Computed values

amorphous InGaZnO4 of low density (5.53 g/cm³), O atom (bonded to 2 In and 1 Ga; 2.95 Å from the defect) at an O vacancy (charge +2; the missing O was bonded to 1 In, 1 Ga and 2 Zn; nearest metals Ga at 2.4 Å, In at 2.5 Å, Zn at 2.5 Å, Zn at 2.8 Å and Ga at 3.2 Å)
functional: HSE06 on r²SCAN geometries
remark: such values missed their lab check; a learned potential made the glass
¹⁷O C_Q: 6.39 MHz